Q: What does HSE06 give for the point defect Ba_{Al} in luzonite-type Ga₀.₇₅Al₀.₂₅As (alloy with ordered site occupancies) (remark: not checked against measurements)?
A: The PL FWHM (300 K, electron capture, initial charge 0) is 0.32 eV.